{"compound": "Ru(acac)2(CO)2 adsorbed on Ru(0001) precovered with 15.7 Si per nm²", "system": "1.59 nm² cell, acac: acetylacetonate", "method": "rev-vdW-DF2", "remark": "the search may have missed a lower arrangement of the layer", "net Bader charge of the adsorbate [e]": -0.06, "work function change upon adsorption, ΔΦ [eV]": 0.27, "maximum harmonic vibrational wavenumber of the adsorbate [cm⁻¹]": 3096}
{"compound": "CCHCHCO on Rh(211)", "method": "rev-vdW-DF2", "net Bader charge of the adsorbate [e]": -0.79, "Δφ on adsorption at 1.07 nm² per adsorbate [eV]": -0.22, "maximum harmonic vibrational wavenumber of the adsorbate [cm⁻¹]": 2992}